Computed values

Q: What does r2SCAN+rVV10 give for a random solid solution of PbₓMn₁₋ₓS (x = 0.5) in Fm-3m (remark: The cell didn't keep the structure that is given, since its atoms lie 0.36 Å (rms) from their sites, so its values are those of a distorted form)?
A: The mean abs. μ_spin in Mn spheres is 4.27 μB.

Task: estimate the DFT-r2SCAN result for a random solid solution of TiₓV₁₋ₓO₂ (x = 0.875) in Pbca.
Answer: mean abs. μ_spin in V spheres 0.73 μB

Task: estimate the r2SCAN+U result for a random solid solution of YVₓMn₁₋ₓO₃ (x = 0.25) in Pnma.
Answer: mean abs. μ_spin in Mn spheres 3.37 μB and mean abs. μ_spin in V spheres 1.46 μB

Task: estimate the DFT-r2SCAN result for a random solid solution of FeₓZr₁₋ₓPt₃ (x = 0.25) in Pm-3m.
Answer: mean abs. μ_spin in Fe spheres 3.69 μB and mean abs. μ_spin in Pt spheres 0.06 μB

Task: estimate the r2SCAN+U result for a random solid solution of YCrₓMn₁₋ₓO₃ (x = 0.25) in Pnma.
Answer: mean abs. μ_spin in Cr spheres 2.42 μB and mean abs. μ_spin in Mn spheres 3.35 μB

Task: estimate the DFT-r2SCAN result for a random alloy of Mn3Ni0.5Cu0.5N in Pm-3m.
Answer: mean abs. μ_spin in Mn spheres 3.05 μB and mean abs. μ_spin in Ni spheres 0.54 μB

Task: estimate the DFT-r2SCAN result for a random alloy of Cu2Zn0.25Fe0.75SnS4 in I-42m.
Answer: mean abs. μ_spin in Fe spheres 3.22 μB

Q: What does DFT-r2SCAN give for a random solid solution of LuₓGd₁₋ₓTaO₄ (x = 0.5) in P2/c?
A: The mean abs. μ_spin in Gd spheres is 6.86 μB.

Task: estimate the DFT-r2SCAN result for a random solid solution of Ba₂LaRu₀.₂₅Bi₀.₇₅O₆ in P-1.
Answer: mean abs. μ_spin in Ru spheres 1.64 μB

Task: estimate the DFT-r2SCAN result for a random solid solution of Si₂.₆₂₅Fe₀.₃₇₅N₄ in P6₃/m.
Answer: mean abs. μ_spin in Fe spheres 2.82 μB

Task: estimate the DFT-r2SCAN result for a random solid solution of Cu₂Zn₀.₅Co₀.₅GeS₄ in I-42m.
Answer: mean abs. μ_spin in Co spheres 2.25 μB

Task: estimate the DFT-r2SCAN result for a random solid solution of GaₓCu₁₋ₓN (x = 0.625) in P6₃mc.
Answer: mean abs. μ_spin in Cu spheres 0.28 μB and mean abs. μ_spin in N spheres 0.11 μB